Computed values

Task: estimate the r2SCAN result for Mo1 Pd5 [#189] (remark: metallic, and in good metals electrons carry most of the heat).
Answer: electronic heat conductivity λe at 300 K by the Wiedemann–Franz–Lorenz law 16 W/m·K, B/G 3.87, speed of sound (longitudinal) 4.96 km/s, S-wave velocity VS 2.17 km/s, Debye velocity 2.45 km/s, Debye temperature (ΘD) 297 K and κ_min 0.86 W/m·K